CuSrAsF (P4/nmm, no. 129) | r²SCAN | energy of formation -1.95 eV/atom